First-principles data

When PaIBr$_{6}$ (C2/m, #12) is calculated with r2SCAN+rVV10, the electrons per atom (filled shells, Pa 6d) is 2.6, the electrons per atom (filled shells, Pa 5f) is 1.6, the band centre from the valence band top (filled shells, Pa 5f) is -1.19 eV, the electrons per atom (filled shells, I 5p) is 4.8, the band centre from the valence band top (filled shells, I 5p) is -1.07 eV and the electrons per atom (filled shells, Br 4p) is 5.1.
When CdS$_{2}$O$_{3}$·2H$_{2}$O (P2$_{1}$/c, #14) is calculated with r2SCAN+rVV10, the electrons per atom (filled shells, O 2p) is 4.9 and the band centre from the valence band top (filled shells, O 2p) is -3.83 eV.
When BiTaW$_{2}$O$_{10}$ (Amm2, #38) is calculated with r²SCAN, the electrons per atom (filled shells, W 5d) is 3.0, the band centre from the valence band top (filled shells, W 5d) is -5.77 eV, the electrons per atom (filled shells, O 2p) is 4.8 and the band centre from the valence band top (filled shells, O 2p) is -3.75 eV.
We ran r²SCAN on HfZrTi (P$\bar{6}$m2, #187) and found that its electrons per atom (filled shells, Hf 5d) is 2.9, its band centre from the Fermi level (filled shells, Hf 5d) is -1.73 eV, its electrons per atom (filled shells, Zr 4d) is 3.3, its band centre from the Fermi level (filled shells, Zr 4d) is -1.61 eV, its electrons per atom (filled shells, Ti 3d) is 2.9 and its band centre from the Fermi level (filled shells, Ti 3d) is -1.25 eV.
When Co$_{2}$Mn$_{3}$Cr$_{3}$O$_{16}$ (Cm, #8) is calculated with r2SCAN+U, the electrons per atom (filled shells, O 2p) is 4.8 and the band centre from the Fermi level (filled shells, O 2p) is -3.48 eV.
We ran r²SCAN on Ca$_{7}$Au$_{3}$ (Pbca, #61) and found that its electrons per atom (filled shells, Au 5d) is 9.9 and its band centre from the Fermi level (filled shells, Au 5d) is -4.89 eV.
When K$_{4}$Y$_{3}$NpSe$_{8}$ (R$\bar{3}$m, #166) is calculated with r2SCAN+rVV10, the electrons per atom (filled shells, Se 4p) is 4.9 and the band centre from the valence band top (filled shells, Se 4p) is -2.66 eV.
We ran r2SCAN+rVV10 on C5H8N6O (P21/c) and found that its electrons per atom (filled shells, C 2p) is 2.3, its band centre from the valence band top (filled shells, C 2p) is -6.01 eV, its electrons per atom (filled shells, H 1s) is 0.5, its band centre from the valence band top (filled shells, H 1s) is -8.49 eV, its electrons per atom (filled shells, O 2p) is 4.8 and its band centre from the valence band top (filled shells, O 2p) is -3.51 eV.